Calculated properties

DFT (LDA) predicts that Mn3FeB2C2 (Pm) (remark: doubtful: it includes the strain energy of another functional's geometry) has an excess enthalpy over a mechanical mixture of Pm Mn3FeB4 and Pm Mn3FeC4 of 126.6 meV per atom.